Calculated properties

- amorphous In-Ga-Zn-O (In:Ga:Zn = 1:3:6), Zn atom (neighbours O at 1.95, 1.97, 2.00 and 2.01 Å; nearest metal Zn at 2.75 Å), defect-free, quenched sample 6: HSE06 ΔSCF on r2SCAN geometries (remark: not checked against measurements; a learned potential made the glass) core-level Zn 2p binding-energy shift (relative to its element's mean in the defect-free film) 0.07 eV
- amorphous In-Ga-Zn-O (In:Ga:Zn = 5:1:3), Zn atom (neighbours O at 2.03, 2.06, 2.08 and 2.13 Å; H at 1.68 Å; nearest metal In at 2.88 Å; 1.68 Å from the defect) at interstitial H (charge -1; as H on metal; nearest metals Zn at 1.7 Å, In at 1.9 Å, In at 2.7 Å, In at 3.3 Å and Ga at 3.3 Å): LAK ΔSCF on r2SCAN geometries (remark: not checked against measurements; a learned potential made the glass; usually not the lowest form at this charge; without the cell's charged background, about 0.2 eV higher per unit of positive charge) core-level Zn 2p binding-energy shift (relative to its element's mean in the defect-free film) -0.05 eV
- β-gallium oxide (C2/m), Cl incorporated on the O sublattice complexed with Zn incorporated on the Ga sublattice, charge 0, on the O site with 3 Ga at 1.84 to 1.94 Å and the Ga site with 4 O at 1.84 to 1.87 Å, atom: Zn with 3 O at 1.86 to 1.89 Å and 1 Cl at 2.35 Å, part of the defect: PBEsol ΔSCF on r2SCAN geometries (remark: such values missed their lab check, which had only other elements) core-level Zn 2p binding-energy shift (relative to Zn on Ga's site at charge -1) 0.99 eV
- amorphous In-Ga-Zn oxide (In:Ga:Zn = 1:1:4), Zn atom (with a share of the trapped electrons; neighbours O at 2.00, 2.01 and 2.03 Å; nearest metal Zn at 2.61 Å; 1.9 Å from the defect) at an O vacancy (charge 0; the missing O was bonded to 4 Zn; nearest metals Zn at 1.6 Å, Zn at 1.9 Å, Zn at 1.9 Å, Zn at 3.0 Å and In at 3.6 Å): HSE06 ΔSCF on r2SCAN geometries (remark: not checked against measurements; a learned potential made the glass) core-level Zn 2p binding-energy shift (relative to its element's mean in the defect-free film) -0.03 eV